Simulation summary

| Compound | Symmetry | Case | Method | Workfunction [eV] |
|---|---|---|---|---|
| orthorhombic Ge1 Ni2 Si1 | Pmn21, no. 31 | (101) surface, outermost layer Si, subsurface Ni | DFT (r2SCAN) | 4.7 |
| orthorhombic Au3 Ge1 La4 | Pmm2, no. 25 | (011) surface, outermost layer La, subsurface Au and Ge | DFT (r2SCAN) | 3.1 |
| hexagonal Ba1 Pd1 Sb1 | P-6m2, no. 187 | (0001) surface, outermost layer a half layer of Ba, subsurface PdSb | r2SCAN+rVV10 | 1.5 |
| hexagonal In1 Pt2 Y1 | P63/mmc, no. 194 | (10-12) surface, outermost layer Pt, subsurface YPt | DFT (r2SCAN) | 3.8 |
| Heusler Ni2TiSn | - | (100) surface, outermost layer TiSn, subsurface 2 Ni | DFT (r2SCAN) | 3.9 |
| monoclinic Pd2 Sn4 Sr3 | C2/m, no. 12 | (20-1) surface, outermost layer Pd, subsurface Sr | DFT (r2SCAN) | 3.6 |
| Ta2Au | P42/mnm | (110) surface, ending in TaAu2 over Ta2Au2 | DFT (r2SCAN) | 4.7 |
| B20 RhSn | - | (111) surface, outermost layer Sn, subsurface Rh | DFT (r2SCAN) | 4.5 |
| CaLaIr2Ga | Imm2 | (001) surface, ending in La over Ir2Ga | DFT (r2SCAN) | 2.0 |
| Ca3Zn3Al | Cmcm | (001) surface, ending in CaZn over Ca | DFT (r2SCAN) | 3.1 |
| hexagonal MnSb | - | (10-10) surface, outermost layer Sb, subsurface 2 Mn | DFT (r2SCAN) | 4.6 |
| tetragonal Rh3 W2 Zn1 | P4/mmm, no. 123 | (100) surface, outermost layer a half layer of Rh, subsurface W2Zn | DFT (r2SCAN) | 4.1 |